Simulation summary

low-density non-crystalline InGaZnO<sub>4</sub> (mass density 5.53 g/cm³), O atom (bonded to 1 In, 1 Ga and 2 Zn; 3.83 Å from the defect) at an O vacancy holding one H (charge -1; as H on metal; the missing O was bonded to 3 In and 1 Zn; nearest metals In at 1.7 Å, Zn at 2.0 Å, In at 2.5 Å, In at 2.7 Å and In at 2.8 Å); r2SCAN (remark: such values missed their lab check; a learned potential made the glass; it may ionize in a larger cell; metals trap two of the electrons, and in HSE06 such forms are almost never as stable as charge +1); quadrupole coupling C_Q of ¹⁷O 2.25 MHz; field-gradient asymmetry η 0.30